Computed values

| formula | symmetry | system | theory | ΔE_sub [eV] |
|---|---|---|---|---|
| AgNCO | R-3, no. 148 | Ag-site Ga, 1 in every 6 substituted | DFT (PBEsol) | 0.2 |